According to r2SCAN, ZnCu₈Y₃ [R3m] has an absorption cross section per unit volume of a small sphere in water from 400 to 700 nm of 20 μm²/μm³ and an absorption cross section per unit volume of a small sphere in water from 700 to 1350 nm of 5.1 μm²/μm³.

According to r2SCAN, CoMn₂V₈ [C2/m] has an intraband plasma frequency of 3.81 eV, a root-mean-square Fermi velocity of 3.23 ×10⁵ m/s, a product of electrical resistivity ρ and carrier mean free path λ of 12.4 ×10⁻¹⁶ Ω m², a smallest intraband plasma frequency of 3.52 eV, a highest plasma frequency ω_p in any direction of 4.16 eV and a resistivity × MFP along the best axis of 10.8 ×10⁻¹⁶ Ω m².

At the r2SCAN level, BaNiRhCu [R3m] shows an average Bader volume of Ba of 28.0 Å^3, an average Bader volume of Ni of 16.0 Å^3, an average Bader volume of Rh of 23.8 Å^3 and an average Bader volume of Cu of 15.9 Å^3.

At the r2SCAN level, SrPtZn2Sn [Imm2] shows an incompressibility of 66 GPa.

At the r2SCAN level, Zn₂LaCaSi₂ [P-3m1] (remark: metallic, and in good metals electrons carry most of the heat) shows a Pugh's ratio B/G of 1.34, a longitudinal elastic wave velocity (v_l) of 5.42 km/s, a transverse acoustic velocity of 3.32 km/s, a v_m of 3.67 km/s, a Debye temperature T_D of 390 K and a minimum phonon thermal conductivity of 0.86 W/(m K).

At the r2SCAN+U level, Nb₂CeRb₃O₈ [P-3m1] shows a number of electrons in occupied 4d states per Nb atom of 2.7, a niobium 4d band centre (filled states only, valence band top at zero) of -5.44 eV, a number of electrons in occupied 2p states per O atom of 4.9 and an oxygen 2p band centre (filled states only, valence band top at zero) of -4.31 eV.

According to r2SCAN+rVV10, RbCs₂AsCl₆ [Fm-3m] has a formation enthalpy of -1.76 eV/atom.

At the r2SCAN level, OsYbB₄ [Pbam] shows an Yb 5d contribution to N(E_F) in states per eV per Yb atom of 0.11, an Yb 4f contribution to N(E_F) in states per eV per Yb atom of 1.22, an Os 5d contribution to N(E_F) in states per eV per Os atom of 0.57 and a B 2p contribution to N(E_F) in states per eV per B atom of 0.084.

According to r2SCAN, Co₆Zr₃Ge₂ [Im-3m] has a ⟨q_Bader⟩(Zr) of 1.31 e, a ⟨q_Bader⟩(Co) of -0.39 e and a ⟨q_Bader⟩(Ge) of -0.79 e.

According to r2SCAN+rVV10, PbO [I4/m] has a shortest Pb–O distance of 2.22 Å.

According to r2SCAN, CuLaSi [P-6m2] has an intraband plasma frequency of 2.63 eV, a root-mean-square Fermi velocity of 3.31 ×10⁵ m/s, a product of electrical resistivity ρ and carrier mean free path λ of 28.4 ×10⁻¹⁶ Ω m², a smallest intraband plasma frequency of 1.75 eV, a highest plasma frequency ω_p in any direction of 2.97 eV and a resistivity × MFP along the best axis of 24.7 ×10⁻¹⁶ Ω m².

According to r2SCAN+rVV10, Sn3AsTeS [P21/m] has an arsenic electric field gradient (V_zz) of -8.57 ×10²¹ V/m², an asymmetry parameter η of the As EFG tensor of 0.17, a magnitude of C_Q(As) of 64.4 MHz, a frequency of the uppermost As NQR line of 32.4 MHz, a tellurium electric field gradient (V_zz) of 10.5 ×10²¹ V/m² and an asymmetry parameter η of the Te EFG tensor of 0.94.

At the r2SCAN+rVV10 level, Ac₂SI₂ [R-3m] shows a N(E_F) with SOC of 0.26 per eV per atom.

At the r2SCAN+rVV10 level, C3H19NNa2O12P2 [P-1] shows an average Bader volume of Na of 8.4 Å^3, an average Bader volume of C of 8.0 Å^3, an average Bader volume of P of 3.5 Å^3, an average Bader volume of O of 17.2 Å^3, an average Bader volume of N of 12.8 Å^3 and an average Bader volume of H of 2.7 Å^3.

At the r2SCAN level, Pt₂Rh₃Co [C2/m] shows an electronic DOS at the Fermi energy of 1.17 per eV per atom.

According to r2SCAN+rVV10, Y₆AsTe₃S₂ [C2/m] has an elastic constant C46 of 24.7 GPa.

At the r2SCAN level, PdY₂La [P4/mmm] shows a La 5d contribution to N(E_F) in states per eV per La atom of 0.68, a La 4f contribution to N(E_F) in states per eV per La atom of 0.077, an Y 4d contribution to N(E_F) in states per eV per Y atom of 0.55 and a Pd 4d contribution to N(E_F) in states per eV per Pd atom of 0.11.

According to r2SCAN+U, Mn₂Ti₃WP₆O₂₄ [R3] has a ΔE to next VB (same spin) of 0.23 eV and a splitting between the highest spin-up and highest spin-down valence states of 1.99 eV.

At the r2SCAN level, BaMg6Si2 [P4/mmm] shows an elastic constant C11 of 93.2 GPa, an elastic constant C12 of 21.6 GPa, an elastic constant C13 of 29.2 GPa, an elastic constant C33 of 71.2 GPa, an elastic constant C44 of 40.6 GPa and an elastic constant C66 of 41.6 GPa.

According to r2SCAN+rVV10, PuAc₂Rb₃Te₆ [C2/m] has a shortest Pu–Te distance of 3.19 Å, a shortest Ac–Te distance of 3.33 Å and a shortest Rb–Te distance of 3.63 Å.

At the r2SCAN level, GaPdY [P-6m2] shows an Y 4d contribution to N(E_F) in states per eV per Y atom of 0.58, a Pd 4d contribution to N(E_F) in states per eV per Pd atom of 0.21, a Ga 4s contribution to N(E_F) in states per eV per Ga atom of 0.037 and a Ga 4p contribution to N(E_F) in states per eV per Ga atom of 0.74.

According to r2SCAN, AuIn [Cmcm] has an ε″ (interband, 0.5 eV) of 44, an ε″ (interband, 0.75 eV) of 50, an ε″ (interband, 1 eV) of 64, an ε″ (interband, 1.25 eV) of 46, an ε″ (interband, 1.5 eV) of 34 and an ε″ (interband, 2 eV) of 23.

According to r2SCAN, K₅RbF₆ [C2/m] has a calculated band gap of 6.80 eV.

At the r2SCAN level, Mn₂NiSr₈N₈ [C2/m] shows an elastic constant C46 of 3.8 GPa.